1. sphalerite (zinc sulfide), Se atom occupying a S lattice site: r2SCAN selenium Bader net charge at a total defect charge of 0 -0.85 e